Calculated properties

Within r2SCAN, BaGa2MoS6 in P21 is found to have a ΔHf of -1.22 eV per atom. VNiSi2 in I4/mmm was studied in r2SCAN, where its total magnetic moment per atom equals 0.18 μ_B/atom.